First-principles data

With r2SCAN+rVV10, we obtain for Sn (110) (I41/amd)/MoB2 (10-14) (R-3m) a work of separation (WoS) of 2.01 J m⁻², a minimum atom–atom distance between film and substrate of 2.38 Å and a ΔΦ (Sn relative to MoB2) of -0.285 eV.
Calculations on Nb4O5 (100) (P42/nmc)/BeTe (110) (F-43m) with r2SCAN+rVV10 yield a minimum atom–atom distance between film and substrate of 1.50 Å and a potential step due to the interface dipole of -0.770 eV.
With r2SCAN+rVV10, we obtain for the Zr (0001)/HfC (110) interface an interfacial cleavage energy of 4.97 J m⁻², a W_ad (capped at 2γ_metal) of 3.90 J m⁻², a wetting angle of 0 ° and a separation between the metal and substrate slabs of 2.02 Å.
With r2SCAN+rVV10, we obtain for Pb (100) (Fm-3m)/SrTiO3 (100) (Pm-3m) a minimum atom–atom distance between film and substrate of 2.52 Å and a potential step due to the interface dipole of -0.183 eV.
Calculations on a Mo (110) (Im-3m)/YCuO2 (10-10) (P63/mmc) Schottky contact with r2SCAN+rVV10 with HSE06 band edges (remark: this method failed a lab check: a barrier's change between two metals on one substrate) yield an electron injection barrier of 1.54 eV and a hole injection barrier of 2.39 eV.
With r2SCAN+rVV10, we obtain for Ta (110) (Im-3m)/Rh (111) (Fm-3m), coincidence cell 3 a work of separation (WoS) of 6.08 J m⁻², a minimum atom–atom distance between film and substrate of 2.44 Å and a ΔΦ (Ta relative to Rh) of -0.245 eV.
With r2SCAN+rVV10 with HSE06 band edges, we obtain for the ZnS (110) (F-43m)/Y2O3 (110) (Ia-3) heterojunction a valence band offset E_v(ZnS) − E_v(Y2O3) of 1.67 eV and a conduction band offset E_c(ZnS) − E_c(Y2O3) of -0.606 eV.
With r2SCAN, we obtain for a Mg3Zr/HfO2 gate stack (remark: a learned potential made the glass; this method failed a lab check: effective work function on HfO₂) an effective work function of 3.27 eV.
Calculations on BaMg2O3 (P-3m1) with DD-r2SCANH with spin-orbit coupling yield a calculated band gap of 3.8 eV.
With r2SCAN+rVV10 with HSE06 band edges, we obtain for Fm-3m Li2S(110) on Pm-3m BaSnO3(110) a valence band offset E_v(Li2S) − E_v(BaSnO3) of 2.15 eV and a conduction band offset E_c(Li2S) − E_c(BaSnO3) of 3.89 eV.
With r2SCAN+rVV10 with HSE06 band edges, we obtain for the Si2N2O (110) (Cmc21)/YCrO3 (110) (Pnma) heterojunction a valence band offset E_v(Si2N2O) − E_v(YCrO3) of 0.352 eV and a conduction band offset E_c(Si2N2O) − E_c(YCrO3) of 2.57 eV.
With r2SCAN+rVV10 with HSE06 band edges, we obtain for a PrMg (110) (Pm-3m)/Zn2V2O7 (021) (C2/m) Schottky contact (remark: this method failed a lab check: a barrier's change between two metals on one substrate; 4f levels left out) an electron injection barrier of 0.311 eV and a hole injection barrier of 3.14 eV.
Calculations on Fm-3m Cu(100) on P-4m2 Ga2AsP(001) [zincblende (100)], fit 4 with r2SCAN+rVV10 with HSE06 band edges (remark: this method failed a lab check: a barrier's change between two metals on one substrate) yield an electron injection barrier of 1.13 eV and a hole injection barrier of 0.627 eV.
With r2SCAN+rVV10 with HSE06 band edges, we obtain for P63mc InN(10-10) on C2/c SrSiO3(11-1) a valence band offset E_v(InN) − E_v(SrSiO3) of 2.62 eV and a conduction band offset E_c(InN) − E_c(SrSiO3) of -3.16 eV.
With r2SCAN+rVV10, we obtain for Sr3V2O8 (0001) (R-3m)/Ge (100) (Fd-3m) a work of separation (WoS) of 0.605 J m⁻², a minimum atom–atom distance between film and substrate of 1.93 Å and a potential step due to the interface dipole of -3.10 eV.
With r2SCAN+rVV10 with HSE06 band edges, we obtain for an Au (111) (Fm-3m)/NiBr2 (0001) (R-3m) Schottky contact, coincidence cell 2 (remark: this method failed a lab check: a barrier's change between two metals on one substrate) an electron injection barrier of 1.08 eV and a hole injection barrier of 2.20 eV.
Calculations on the KSb0.75Ta0.25O3/KSb0.5Ta0.5O3 heterojunction, coherently strained to (001)-oriented KTa0.75Sb0.25O3 with a dielectric-dependent hybrid with spin–orbit coupling (remark: this method failed a lab check: barrier for electrons) yield a conduction band offset E_c(KSb0.5Ta0.5O3) − E_c(KSb0.75Ta0.25O3) of 1.90 eV.
With r2SCAN+rVV10, we obtain for Cmcm ZrSi2(010) on Fm-3m Rb2TeCl6(100) (remark: this method failed a lab check: work of separation) a work of separation (WoS) of 0.751 J m⁻².
Calculations on Fm-3m Fe3Si(111) on P63/mmc InSe(0001) with r2SCAN+rVV10 with HSE06 band edges (remark: this method failed a lab check: a barrier's change between two metals on one substrate) yield an electron injection barrier of 0.965 eV and a hole injection barrier of 0.157 eV.
Calculations on the CuPd (110)/Y2O3 (110) interface with r2SCAN+rVV10 with HSE06 band edges yield an electron injection barrier of 2.83 eV.
With r2SCAN, we obtain for a CrSi3/Al2O3 gate stack (remark: a learned potential made the glass) a workfunction of the detached gate metal of 4.79 eV and an unrelaxed W_sep of 1.34 J m⁻².
With r2SCAN, we obtain for rhombohedral Zr2GeTe (#160) a relative mass increase Δm/m_0 for the first Mg uptake step of 1.6 %.
Calculations on the amorphous SiO2/HfO2 interface modified by an oxide layer of 75 at.% W and 25 at.% La on a cation basis with r2SCAN (remark: a learned potential made the glass) yield a V_th shift of -0.346 V, a thickness gain of 4.04 Å and a (E − E_crystalline oxide) per cation of -0.216 eV.
With r2SCAN+rVV10 with HSE06 band edges, we obtain for the ZrO2 (101) (P42/nmc)/CaZn2As2 (0001) (P-3m1) heterojunction a valence band offset E_v(ZrO2) − E_v(CaZn2As2) of -4.24 eV and a conduction band offset E_c(ZrO2) − E_c(CaZn2As2) of 0.244 eV.
Calculations on triclinic LiGeTe2 (#2) with r2SCAN yield a volume per atom of 29 Å³/atom.
Calculations on tetragonal BaZnAsF (#129) with r2SCAN yield a net magnetic moment μ of 0.0 μB per atom.
With r2SCAN+rVV10, we obtain for Fm-3m Ir(100) on I4/mmm Sr3Ti2O7(001) a minimum atom–atom distance between film and substrate of 2.19 Å and a potential step due to the interface dipole of 3.93 eV.
With r2SCAN+rVV10 with HSE06 band edges, we obtain for Fm-3m Ag(100) on Pm-3m UO3(100) (remark: this method failed a lab check: a barrier's change between two metals on one substrate) an electron injection barrier of 0.338 eV and a hole injection barrier of 2.00 eV.
Calculations on AlSb (110) (F-43m)/TlSbTe2 (10-14) (R-3m) with r2SCAN+rVV10 yield a work of separation (WoS) of 0.744 J m⁻², a minimum atom–atom distance between film and substrate of 2.67 Å and a potential step due to the interface dipole of 0.413 eV.
With r2SCAN+rVV10, we obtain for Na (110) (Im-3m)/LaZn5 (10-10) (P6/mmm), coincidence cell 3 a work of separation (WoS) of 1.17 J m⁻², a minimum atom–atom distance between film and substrate of 2.92 Å and a ΔΦ (Na relative to LaZn5) of -1.31 eV.
Calculations on Zr5Si3 deposited on CdZnTe2 (110) with r2SCAN with HSE06 band edges (remark: this method failed a lab check: a barrier's change between two contacts on one III–V crystal; this method failed a lab check: a barrier's change between two nitrides or other such compounds on Si or Ge) yield an electron injection barrier of 0.239 eV and a hole injection barrier of 1.24 eV.
With r2SCAN, we obtain for GaTi3N2 (P63/mmc) a ρ_calc of 5.68 g cm⁻³, a decomposition energy ΔE_d (compound minus competing phases) of 21 meV/atom, a cohesive energy of 5.93 eV/atom and a DOS at E_F of 0.58 per eV per atom.